DFT results

formula; system; theory; remark; ΔBE(I 3d5/2) vs. gas-phase IF₅ (reference I bonded to 5 F) [eV]
OH-terminated α-cristobalite SiO₂(101) bearing 4.9 single Si–OH groups per square nanometer; "I atom (in a molecule with no bond to the surface; bonded to 5 F) of intact adsorbed IF5, adsorbed at an areal density of 0.61/nm²"; HSE06 ΔSCF on r2SCAN+rVV10 geometries; not checked against measurements; -1.03